Computed values

[r²SCAN on HSE06 geometries] Si-I, Ir_Si defect, charge 0, spin 1/2, about C3v symmetry, nucleus: Si with 1 Ir at 2.34 Å and 3 Si at 2.35 Å, 2.34 Å from the atom with the most spin (remark: the isotropic part lacks core polarization): ²⁹Si isotropic hyperfine coupling constant = -60.3 MHz, anisotropic part b of the silicon-29 hyperfine interaction (where A∥ = a + 2b) = -21.2 MHz